[r2SCAN] rhombohedral Ti4NbCN4 (space group R3m): average DOS within approximately ±0.4 eV of the Fermi level = 0.373 states/eV per atom
[PBEsol] monoclinic Pd-Cu compound Pd2Cu3 (space group C2/m), Li on the Pd site, 1 in 12: average DOS within approximately ±0.4 eV of the Fermi level = 0.397 states/eV per atom
[PBEsol] B2 TiCo (space group Pm-3m), Li substituting for Ti, 1 in 16: average DOS within approximately ±0.4 eV of the Fermi level = 1.026 states/eV per atom, spin polarization near the Fermi level = 13.06 %, M_tot per cell = 9.746 μB, highest spin moment of any atom = 0.778 μB
[HSE06+D3(BJ)] Zr2Pt2SSe7 (space group P3m1), P substituting for Se (site 3 of 7), 1 in 21: average DOS within approximately ±0.4 eV of the Fermi level = 0.097 states/eV per atom
[r2SCAN] Ca2In8Ga (space group P4/mmm): average DOS within approximately ±0.4 eV of the Fermi level = 0.432 states/eV per atom
[r2SCAN] trigonal scandium silicide Sc3Si5 (space group P31m), neutral Si on the Sc site, 24-atom cell (remark: doubtful: the average over energy may be far from the value at the Fermi level itself, and can even change the other way): average DOS within approximately ±0.4 eV of the Fermi level = 0.338 states/eV per atom
[AM05] Sr3Rh2Zn (space group R-3c), La substituting for Sr, 1 in 12: average DOS within approximately ±0.4 eV of the Fermi level = 0.465 states/eV per atom
[HSE06] hexagonal Ta2Nb4CN5 (space group P-6m2), P on the N site (site 1 of 3), 1 in 20: average DOS within approximately ±0.4 eV of the Fermi level = 0.225 states/eV per atom
[GAM] hexagonal Mg-Pd-Ga compound Mg2PdGa3 (space group P63/mmc) (remark: doubtful): average DOS within approximately ±0.4 eV of the Fermi level = 0.307 states/eV per atom
[r²SCAN+rVV10] Mg2VO4 (space group Fd-3m), Pd substituting for Mg, 1 in 16 (remark: doubtful: the run may have ended in a false, metastable or unconverged electronic or spin state): average DOS within approximately ±0.4 eV of the Fermi level = 0.242 states/eV per atom
[rev-vdW-DF2] Zr2ZnN (space group R-3m): average DOS within approximately ±0.4 eV of the Fermi level = 0.502 states/eV per atom
[TM] tetragonal magnesium palladium hydride Mg2PdH4 (space group I4/mmm): average DOS within approximately ±0.4 eV of the Fermi level = 0.103 states/eV per atom
[HSE06] hexagonal Ti-Sn compound Ti2Sn (space group P63/mmc), Bi on the Ti site (11-fold site), 1 in 24: average DOS within approximately ±0.4 eV of the Fermi level = 0.514 states/eV per atom
[vdW-DF-C09] Au3Ag4Sn2 (space group C2/m), neutral Au vacancy (next to 6 Ag, 3 Au and 3 Sn), 36-atom cell: average DOS within approximately ±0.4 eV of the Fermi level = 0.313 states/eV per atom
[r²SCAN+rVV10] rhombohedral Ba-Ir-Zn-In compound BaIrZnIn (space group R3m): average DOS within approximately ±0.4 eV of the Fermi level = 0.556 states/eV per atom
[HSE06] trigonal nickel gold selenide Ni2AuSe3 (space group P-3m1), Ag on the Au site, 1 in 6: average DOS within approximately ±0.4 eV of the Fermi level = 0.160 states/eV per atom
[r2SCAN] cubic Sc-Ni-Ga compound ScNi4Ga (space group F-43m), neutral missing Ni atom, 24-atom cell: average DOS within approximately ±0.4 eV of the Fermi level = 0.766 states/eV per atom
[HSE06] monoclinic Ba-Sr-Cu compound BaSr3Cu2 (space group C2/m), Au on the Cu site (site 2 of 2), 1 in 12: average DOS within approximately ±0.4 eV of the Fermi level = 0.720 states/eV per atom
[r²SCAN+SOC] tetragonal V-Ir compound VIr8 (space group I4/mmm), neutral missing Ir atom (next to 10 Ir and 2 V), 27-atom cell: average DOS within approximately ±0.4 eV of the Fermi level = 0.917 states/eV per atom
[HSE06] monoclinic zirconium nickel silicide Zr3NiSi3 (space group C2/m), Ge on the Si site (next to 1 Ni, 1 Si and 7 Zr), 16.7% Ge: average DOS within approximately ±0.4 eV of the Fermi level = 0.353 states/eV per atom
[vdW-DF-C09] rhombohedral titanium aluminum carbide Ti2AlC (space group R-3m), neutral missing Ti atom, 28-atom cell: average DOS within approximately ±0.4 eV of the Fermi level = 0.532 states/eV per atom
[r2SCAN] Ti6N (space group P-31m), neutral N vacancy, 28-atom cell: average DOS within approximately ±0.4 eV of the Fermi level = 0.872 states/eV per atom
[HSE06] tetragonal tungsten titanium oxide WTiO4 (space group I-4m2) (remark: doubtful: a reported test of magnetic order or of stability may not show what is said of it): average DOS within approximately ±0.4 eV of the Fermi level = 0.241 states/eV per atom
[HSE06] VAl12 (space group Im-3): average DOS within approximately ±0.4 eV of the Fermi level = 0.417 states/eV per atom
[r²SCAN+SOC] cubic Pt-Au compound PtAu7 (space group Fm-3m), neutral native Au interstitial, 32-atom cell: average DOS within approximately ±0.4 eV of the Fermi level = 0.284 states/eV per atom
[HSE06] tetragonal Nb-Mo-Pt compound NbMoPt14 (space group P4/mmm), neutral missing Pt atom (site 1 of 5), 32-atom cell: average DOS within approximately ±0.4 eV of the Fermi level = 0.671 states/eV per atom
[PBEsol] tetragonal yttrium ruthenium nickel silicide Y2RuNi3Si4 (space group P-4m2), Mn on the Ni site (4-fold site), 1 in 12: average DOS within approximately ±0.4 eV of the Fermi level = 0.431 states/eV per atom, spin polarization near the Fermi level = -4.17 %, M_tot per cell = 2.194 μB, highest spin moment of any atom = 2.198 μB
[LDA+SOC] hexagonal Co-Ni-Cu compound CoNiCu2 (space group P-6m2): average DOS within approximately ±0.4 eV of the Fermi level = 1.121 states/eV per atom, highest spin moment of any atom = 1.504 μB, max. abs. orbital moment on a single atom = 0.063 μB
[WC] rhombohedral La-Rh-Pd-Al compound LaRhPd2Al4 (space group R-3m), neutral missing La atom, 32-atom cell: average DOS within approximately ±0.4 eV of the Fermi level = 0.461 states/eV per atom
[r2SCAN] hexagonal yttrium iron silicide YFe6Si6 (space group P6/mmm), Ge on the Si site (site 2 of 3), 1 in 18: average DOS within approximately ±0.4 eV of the Fermi level = 0.466 states/eV per atom, spin polarization near the Fermi level = -16.06 %, M_tot per cell = 36.17 μB, highest spin moment of any atom = 2.275 μB
[LDA] cubic Zr-Ti-Mo-Ir compound ZrTiMoIr (space group F-43m), Hf on the Ti site, 1 in 8: average DOS within approximately ±0.4 eV of the Fermi level = 0.775 states/eV per atom
[r²SCAN-L] monoclinic Ca-Ga-Al compound Ca3Ga4Al2 (space group C2/m), neutral C in an interstitial position, 27-atom cell: average DOS within approximately ±0.4 eV of the Fermi level = 0.370 states/eV per atom